crystal & space group & theory & result \\
\hline
rhombohedral intermetallic Zr3Pt4 & R-3, rhombohedral & DFT (r2SCAN) & enthalpy of formation -1.16 eV atom⁻¹ \\
tetragonal LaRhPdSi2 (lanthanum rhodium palladium silicide) & I-4m2, tetragonal & DFT (r2SCAN) & elastic stiffness constant C11 191 GPa; elastic stiffness constant C12 74.8 GPa; elastic stiffness constant C13 106 GPa; elastic stiffness constant C33 193 GPa; elastic stiffness constant C44 84.4 GPa; elastic stiffness constant C66 11.3 GPa \\
tetragonal Cs2Sr2AsP & P4mm, tetragonal & r2SCAN + SOC & valence-band spin splitting 8 meV; linear-in-k valence-band spin-splitting parameter 0.11 eV Å; conduction-electron spin splitting 0.00 meV \\
tetragonal AgTe3 (silver telluride) & I4/mmm, tetragonal & r2SCAN+rVV10 & density of states at the Fermi energy including spin-orbit interaction 0.40 per eV per atom \\
monoclinic LaZrNbN3 (lanthanum zirconium niobium nitride) & P21/m, monoclinic & DFT (r2SCAN) & Im ε_inter at ħω = 0.5 eV 32; Im ε_inter at ħω = 0.75 eV 18; Im ε_inter at ħω = 1 eV 15; Im ε_inter at ħω = 1.25 eV 11; Im ε_inter at ħω = 1.5 eV 13; Im ε_inter at ħω = 2 eV 9.1 \\
cubic intermetallic HfNbMo4 & F-43m, cubic & DFT (r2SCAN) & average Bader volume per Hf atom 14.5 Å^3; average Bader volume per Nb atom 16.6 Å^3; average Bader volume per Mo atom 18.5 Å^3 \\
orthorhombic platinum diphosphide & Pnnm, orthorhombic & DFT (r2SCAN) & calculated bandgap 0.17 eV \\
tetragonal intermetallic Sc4Co3Cu & P4/mmm, tetragonal & DFT (r2SCAN) & mean imaginary part of the interband dielectric function from 800 to 2500 nm 19 \\